First-principles data

formula; case; theory; remark; energy change on desorption of the etch product [eV]
ZrO₂(-111) (monoclinic, fluorinated surface, 18.0 F/nm²); "reaction Zr(C2H5)4* → Zr vacancy + Zr(C2H5)4(g) at a top Zr atom (originally bonded to 6 F; already out on the surface, 6.4 Å from its lattice site), reconstructed surface, 1.33 nm² cell"; r²SCAN+rVV10; "not checked against measurements; includes a rearrangement of the surface; the surface has many rebuilt forms, and lower ones may exist; the surface is metastable, as it has a lower form"; 2.02